Simulation summary

We ran PBEsol on HSE06 geometries on the Ga–Li complex (Ga_Al–Li_Al) in wurtzite AlN (charge +1, spin 3/2, about Cs symmetry, nucleus: Al with 4 N at 1.87 to 1.89 Å, 3.81 Å from the atom with the most spin, mean of 2 alike) and found that its e²qQ/h of ²⁷Al is 2.83 MHz and its net spin within the atom's Voronoi cell is 0.002 electrons.
When the Hf–Mg complex (Hf_Al–Mg_Al) in theta-Al2O3 (C2/m) (charge -1, spin 1/2, on the Al site with 6 O at a mean 1.93 Å and the Al site with 6 O at a mean 1.93 Å, about C1 symmetry, nucleus: Al with 6 O at 1.82 to 1.94 Å, 3.04 Å from the atom with the most spin) is calculated with PBEsol on HSE06 geometries (remark: the sign means little, as η is near 1), the e²qQ/h of ²⁷Al is -2.82 MHz.